DFT results

compound	symmetry	theory	electron effective mass [m_0]
BrPdSe	C2/m, monoclinic	TASK	0.53